First-principles data

Crystal; Space group; Case; Functional; Calculated gap between filled and empty levels [eV]
LiRuN; P63mc; neutral Li-on-Ru antisite, under +1.6% of biaxial strain in the (0001) plane (on the ordered crystal's own axes), 24-atom cell; revTPSS; 0.000